Simulation summary

With r²SCAN, we obtain for CdCu₂GeSe₂S₂ in P1 a cell volume per atom of 21 Å3/atom.
With LDA, we obtain for Hg3ZnS2Te2 in Pmm2 a cell volume per atom of 27 Å3/atom.